## Ca$_{4}$YScS$_{6}$ (C2/m)
PBEsol results
calculated band gap: 0.00 eV

## La$_{2}$CuZnN (P4/mmm)
PBEsol+SOC results
average DOS within approximately ±0.4 eV of the Fermi level: 0.641 states/eV per atom